Calculated properties

crystal, symmetry, case, theory, N(E) within ~0.4 eV of EF [states/eV per atom]
hexagonal Ti5Ge3, P6_3/mcm, "Si-on-Ge substitution, sublattice concentration 1/12", HSEsol, 0.418